DFT results

compound; system; theory; remark; result
a-SiO₂ slab with 4.1 surface OH per nm²; "trimethylaluminium adsorbed on a full inhibitor layer of acetic acid (bound by AcOH + OH* → C2H3O2* + H2O; 3.4 per nm²), less one molecule per cell,, in-plane cell area 1.45 nm²"; optB88-vdW//r2SCAN+rVV10; "not checked against measurements; one patch of a glass that a learned potential made; the slab has a lower form"; molecular E_ads, negative for exothermic adsorption -1.13 eV
(111) SrTiO₃/CaTiO₃ perovskite SL; 3 and 1 cation planes in turn, stress-free, space group R3; DFT (PBEsol); not checked against measurements; "lowest non-acoustic phonon frequency at the gamma point (40-atom cell, LO-TO splitting omitted) 54 cm-1; highest Γ-point optical phonon frequency (40-atom cell, without LO-TO splitting) 820 cm-1"
gas-phase reaction Zr(NMe2)3(NEtMe) → ZrH(NMe2)3 + MeN=CHMe; -; transition-state theory on PBE0-D3(BJ); "not checked against measurements; the saddle lies below the separated products"; "decadic logarithm of k∞ in s⁻¹ at a temperature of 200 °C -5.7; decadic logarithm of k∞ in s⁻¹ at a temperature of 300 °C -2.4; decadic logarithm of k∞ in s⁻¹ at a temperature of 400 °C -0.1"
a-In-Ga-O (cation ratio In:Ga = 1:1); In atom (bonded to 6 O at 2.13 to 2.58 Å), no defects, quench #2; r2SCAN with semicore states; "such values missed their lab check, which had only other elements; a learned potential made the glass"; quadrupole coupling constant C_Q of ¹¹⁵In -188 MHz